formula	symmetry	theory	result
Sb3Se4	#166	r²SCAN+rVV10	states at Fermi level with spin-orbit coupling 0.44 per eV per atom
Y4MgAg2Au	#166	r2SCAN	states at Fermi level with spin-orbit coupling 0.72 per eV per atom
Rh2AuSn2	#127	r2SCAN	states at Fermi level with spin-orbit coupling 0.50 per eV per atom
Ti2PtCu	#11	r2SCAN	states at Fermi level with spin-orbit coupling 0.53 per eV per atom; cohesive energy with spin-orbit coupling 5.16 eV/atom
Cs2AlU3O12	#166	r2SCAN	states at Fermi level with spin-orbit coupling 0.37 per eV per atom
Ag2BiTe3	#63	r²SCAN+rVV10	states at Fermi level with spin-orbit coupling 0.50 per eV per atom
TlCu2AlTe4	I-42m	r²SCAN+rVV10	states at Fermi level with spin-orbit coupling 0.03 per eV per atom
Mg3Pt4Si2	#12	r2SCAN	states at Fermi level with spin-orbit coupling 0.27 per eV per atom; cohesive energy with spin-orbit coupling 4.64 eV/atom